DFT results

The reaction RuO4 → RuO4* (in which the surface's Si-N bond parts) at a full inhibitor layer of hexafluoroacetylacetone (enol) (bound by Hhfac + NH2* → C5HO2F6* + NH3; 1.7 per nm²), less one molecule per cell, on a-Si3N4 with an areal density of 4.3 per nm² for NH2 and 4.3 per nm² for NH (1.16 nm² cell) was studied in HSE06-D3(BJ)//r²SCAN+rVV10 (remark: not checked against measurements; a structure isn't fully relaxed; from a constrained structure, not a true saddle; its edge-sharing tetrahedra may be unusually reactive; one patch of a glass that a learned potential made; the slab has a lower form), where its energy of the transition state with respect to the separated reactants equals 2.01 eV, its activation energy E_a referenced to the adsorbed state equals 2.67 eV and its shift of the transition-state energy by the inhibitor, inhibited less uninhibited surface, each at its best site equals 1.46 eV.

Within LAK on r²SCAN geometries, a Zn atom (bonded to 4 O; 3.95 Å from the defect) at an O vacancy (charge 0; the missing O was bonded to 2 In and 1 Ga; nearest metals Ga at 1.6 Å, In at 1.8 Å, In at 2.4 Å, Ga at 3.4 Å and In at 3.6 Å) in low-density a-InGaZnO4 (ρ = 4.75 g/cm³) (remark: such values missed their lab check; a learned potential made the glass) is found to have a ⁶⁷Zn NQCC (C_Q) of -19.5 MHz.

oxygen vacancy in amorphous In–Zn–O (In:Zn = 2:1) (168-atom sample no. 8, Fermi level at the conduction band minimum, against ½O2) was studied in DFT-r2SCAN (remark: a learned potential made the glass; not checked against measurements; corrected for the glass's own relaxation), where its E_form,min + E_mig (long-range), charge +2 equals 2.49 eV.

the gas-phase dissociation Ru(PhEt)(C4H6) → Ru(PhEt) + 1,3-C4H6 (PhEt: ethylbenzene, ligand: butadiene) was studied in PBE0-D3(BJ)//ωB97X-D3(BJ) (remark: not checked against measurements), where its bond dissociation energy D_0 equals 3.55 eV.